Simulation summary

## HfSi<sub>2</sub> (amorphous), melt-quench model
DFT (PBEsol) results
remark: a learned potential made the glass
density: 7.90 g/cm³
volume change from the Cmcm crystal with as many atoms (uncertain by 0.5 points or more): 3.5 %

## Ru impurity at the Σ5 (210)[001] symmetric tilt grain boundary in face-centered cubic Ir, Γ = 1/0.83 atoms/nm²
RPBE results
remark: only its sign in r2SCAN was checked against measurements; the fracture surfaces are metastable
Rice-Wang change in the work of separation per solute atom (negative if embrittling) (solute at its most stable site on either fracture surface): -0.03 eV